compound; system; functional; remark; log10 of the forward rate constant in s⁻¹ (200 °C); log10 of the forward rate constant in s⁻¹ (300 °C); log10 of the forward rate constant in s⁻¹ (400 °C); log10 of the backward rate constant in s⁻¹ (300 °C, per site at unit coverages)
O elimination from cyclo[CH(O)CH2CH2CHCHCH]* on Rh(111) to give chd* + O*; chd: 1,3-cyclohexadiene; harmonic transition-state theory on optB88-vdW//rev-vdW-DF2; the same calculation in rev-vdW-DF2 missed its lab check on barriers; 6.8; 8.0; 8.8; 3.3
loss of one H atom from adsorbed COOH to the Al/Ni-terminated NiAl(110) surface, leaving CO2* and H*; -; harmonic transition-state theory on RPBE//rev-vdW-DF2; -; 1.1; 3.1; 4.5; 0.8